Simulation summary

| Formula | Space group | Method | Mean distance from the V site to its first shell of neighbours [Å] |
|---|---|---|---|
| VMoH | Cm | DFT-PBEsol | 1.748 |